{"compound": "Y3InN2", "space_group": "P63/mmc", "system": "(10-11) surface", "method": "r²SCAN", "surface energy per unit area [J/m2]": 1.25}
{"compound": "Cu2O2Sr(100) slab", "space_group": "I41/amd", "method": "r²SCAN", "remark": "may be polar", "surface energy per unit area [J/m2]": 0.96}
{"compound": "TeSe3O", "space_group": "P1", "system": "(001) surface", "method": "r2SCAN+rVV10", "surface energy per unit area [J/m2]": 0.24}
{"compound": "Mn2BeB2", "space_group": "Cmmm", "system": "(111) surface", "method": "r²SCAN", "surface energy per unit area [J/m2]": 2.20}
{"compound": "hcp vanadium metal(11-21) slab", "method": "r²SCAN", "remark": "perhaps lowered by a distortion", "surface energy per unit area [J/m2]": 1.76, "lab value": "V (bcc, Im-3m): mean surface energy 2.5 J/m²"}
{"compound": "Mg3Rh4Cd", "space_group": "R-3m", "system": "(11-26) surface", "method": "r²SCAN", "surface energy per unit area [J/m2]": 1.76}
{"compound": "SSb4Y5(310) slab", "space_group": "I4/m", "method": "r2SCAN+rVV10", "surface energy per unit area [J/m2]": 0.71}
{"compound": "tetragonal platinous oxide(211) slab", "method": "r²SCAN", "surface energy per unit area [J/m2]": 1.20}
{"compound": "Al2CoFe4(01-15) slab", "space_group": "R-3m", "method": "r²SCAN", "surface energy per unit area [J/m2]": 2.23}
{"compound": "IrNiO6Sb(100) slab", "space_group": "P42nm", "method": "r2SCAN+U", "surface energy per unit area [J/m2]": 1.62}
{"compound": "NbSiZr(201) slab", "space_group": "Pnma", "method": "r²SCAN", "surface energy per unit area [J/m2]": 2.46}
{"compound": "SbSc2Te(10-14) slab", "space_group": "R-3m", "method": "r2SCAN+rVV10", "surface energy per unit area [J/m2]": 0.65}
{"compound": "Co2NiGe2", "space_group": "Pmma", "system": "(011) surface", "method": "r²SCAN", "surface energy per unit area [J/m2]": 1.67}
{"compound": "CNbTi2(11-2) slab", "space_group": "C2/m", "method": "r²SCAN", "surface energy per unit area [J/m2]": 1.95}
{"compound": "AlGaO4Zn(110) slab", "space_group": "Imma", "method": "r²SCAN", "remark": "may be polar", "surface energy per unit area [J/m2]": 2.04}
{"compound": "Bi2SrZn(100) slab", "space_group": "I4/mmm", "method": "r²SCAN", "surface energy per unit area [J/m2]": 0.48}
{"compound": "NbTi2Zn(331) slab", "space_group": "Fm-3m", "method": "r2SCAN+rVV10", "surface energy per unit area [J/m2]": 2.28}
{"compound": "Mg2Zr5O12", "space_group": "P-1", "system": "(01-1) surface", "method": "r2SCAN+rVV10", "surface energy per unit area [J/m2]": 1.24}
{"compound": "Li2GeO3", "space_group": "Cmc21", "system": "(100) surface", "method": "r²SCAN", "surface energy per unit area [J/m2]": 0.66}
{"compound": "spinel tritin tetranitride(311) slab", "space_group": "Fd-3m", "method": "r²SCAN", "surface energy per unit area [J/m2]": 1.93}
{"compound": "orthorhombic O3VY(001) slab", "method": "r²SCAN", "surface energy per unit area [J/m2]": 1.64}
{"compound": "manganese(II) tellurite (MnTeO3)", "space_group": "Pnma", "system": "(001) facet", "method": "r2SCAN+U", "surface energy per unit area [J/m2]": 0.29}
{"compound": "Ga4GeBi2Te", "space_group": "I-42m", "system": "(213) surface", "method": "r2SCAN+rVV10", "surface energy per unit area [J/m2]": 0.66}
{"compound": "La2SeCl2", "space_group": "R-3m", "system": "(0001) surface", "method": "r2SCAN+D4", "surface energy per unit area [J/m2]": 0.08}